Calculations on Cd2 Ga1 Li1 S4 [#82] (under biaxial strain of +4.5% in the (001) plane, other dimensions fixed) with GLLB-SC yield a hole mass (harmonic mean over directions) of 0.771 m_e.
With SCAN+rVV10, we obtain for Ba4CdO5 [I4/m] (remark: doubtful) a hole mass (harmonic mean over directions) of 2.431 m_e.
Calculations on RbAlSe2O8 [P-3m1] (at 4 GPa) with DFT-PBEsol (remark: doubtful) yield a hole mass (harmonic mean over directions) of 2.628 m_e.
Calculations on C₁₆H₂₀S₂ [#2] with r²SCAN+rVV10 yield a hole mass (harmonic mean over directions) of 2.985 m_e.
Calculations on 3R-LaCuO₂ (biaxial ε_∥ = -1.6%, (101̄0) plane) with DFT-PBEsol (remark: doubtful) yield a hole mass (harmonic mean over directions) of 1.887 m_e.
With DFT-r2SCAN, we obtain for TiRuO3 [R3c] a hole mass (harmonic mean over directions) of 1.104 m_e.
Calculations on Ag2 Li1 P1 Se4 [#82] with DFT-PBEsol yield a hole mass (harmonic mean over directions) of 0.859 m_e.
Calculations on Pb5Ge3O8 [I4mm] with DFT-r2SCAN yield a hole mass (harmonic mean over directions) of 1.535 m_e and a median energy of the optical transitions of 5.222 eV.
With PBEsol+D3, we obtain for Sr4SeTe3 [Cmmm] (-2.4% uniaxial strain along [100]) a hole mass (harmonic mean over directions) of 0.357 m_e.
With DFT (LDA), we obtain for Mg1 Pb2 Se3 [#71] (biaxial ε_∥ = +1%, (001) plane) a hole mass (harmonic mean over directions) of 0.180 m_e, an energy relative to the unstrained cell of 1.646 meV/atom and a mean in-plane stress, positive in tension of 1.070 GPa.
With vdW-DF3-opt1, we obtain for Cs3AsO2S2 [Imm2] (remark: doubtful) a hole mass (harmonic mean over directions) of 1.551 m_e.
Calculations on Cd3 Mg1 Se6 Zn2 [#8] (biaxial ε_∥ = -0.5%, (001) plane) with DFT-r2SCAN yield a hole mass (harmonic mean over directions) of 0.369 m_e, an energy relative to the unstrained cell of 0.359 meV/atom and a mean in-plane stress, positive in tension of -0.355 GPa.